DFT results

Crystal; Space group; System; Method; Remark; Result
Fe3 Ge1 O4; I-42m; P = 3 GPa; LDA+U; not the ground state; "average DOS within approximately ±0.2 eV of the Fermi level 0.369 states/eV per atom; spin polarisation in the vicinity of the Fermi level -100 %; max. atomic spin moment ms 3.842 μB"
Au1 Cu2 Ga1 S4; I-42m; -1% (001) biaxial strain; DFT (PBEsol); -; "average DOS within approximately ±0.2 eV of the Fermi level 0.630 states/eV per atom; E_strain 0.785 meV atom⁻¹; ⟨σ∥⟩ (tension positive) -0.654 GPa"